Fe1 Pd5 Pt2 (space group I4/mmm) / PET-OMat-S (machine-learned potential) / transverse speed of sound in a polycrystal 2.107 km/s / elastic Debye temperature 284.8 K
Cs1 Nb1 S2 (space group P-6m2) / SCAN (remark: doubtful: it includes the strain energy of another functional's geometry) / formation energy -1.30 eV per atom
Ti (space group P6/mmm), -2.4% uniaxial strain along [1-100] / HSE / mean Fermi velocity 2.273 10⁵ m/s / energy relative to the unstrained cell 5.885 meV/atom / uniaxial stress, positive in tension -4.690 GPa
Br3 Cs2 F3 K1 Mo1 (space group Fmm2) / r²SCAN+D3(BJ)-ATM / magnetic moment 0.30 μB per atom
Al1 Mo3 Nb3 Pt1 (space group Pmm2) / TM / volume 16.1 Å³ per atom
ZrTa3Zn2 (space group Fmm2) / HSE / formation energy 0.02 eV per atom
O4 Sn1 Sr2 (space group Cmce), under biaxial strain of -1% in the (100) plane / mBEEF / energy relative to the unstrained cell 2.196 meV/atom / mean in-plane stress, positive in tension -2.424 GPa
Cu1 N2 S2 Sc3 (space group P-4m2) / HSE / calculated band gap 2.27 eV
Ba1 Ca2 O3 S3 Zn3 (space group R3) / r²SCAN / formation energy -2.05 eV per atom
RuNiCuGa (space group F-43m) / vdW-DF2 / formation energy 0.00 eV per atom
Zr6PtIn (space group Pm-3) / DFT-LDA / formation energy -0.46 eV per atom
Bi1 O3 Sb1 (space group Pna21) / DFT-LDA / hole mass (harmonic mean over directions) 1.171 m_e